Compound & System & Method & BE(Ru 3d5/2) relative to the Fermi edge with single-line experimental calibration [eV] & Ru 3d5/2 core-level shift with respect to the substrate line [eV] & Initial-state contribution to the substrate-referenced ruthenium 3d5/2 binding-energy shift [eV] & Core-hole screening contribution to the Ru 3d5/2 BE shift relative to the substrate signal [eV] \\
\hline
clean Ru(0001) & surface Ru atom (bonded to 9 Ru, and to O of the adsorbate; level with the adsorbate-free surface's top heavy atom) beside intact adsorbed EtOH, adsorption density 0.99 nm⁻² & r2SCAN ΔSCF on r2SCAN+rVV10 geometries & 279.83 & -0.17 & -0.12 & -0.05 \\